{"compound": "bare Ir(111)", "system": "surface Ir atom (bonded to H and 9 Ir, and to Si of the adsorbate; 0.2 Å above the adsorbate-free surface's top heavy atom; one of 3 alike) beside reacted SiH4 (split into SiH (on Ir) and 3 × H (on Ir)), coverage 0.98 per nm²", "method": "r2SCAN ΔSCF on r2SCAN+rVV10 geometries", "remark": "its lab check passed, but had no case like this; other products may be lower", "E_B(Ir 4f7/2) (E_F = 0, calibrated to one experimental line) [eV]": 60.79, "E_B(Ir 4f7/2) − E_B(substrate Ir 4f7/2) [eV]": -0.02, "Ir 4f7/2 CLS in the initial-state approximation, relative to the substrate peak [eV]": -0.29, "core-hole screening contribution to the Ir 4f7/2 BE shift relative to the substrate signal [eV]": 0.27}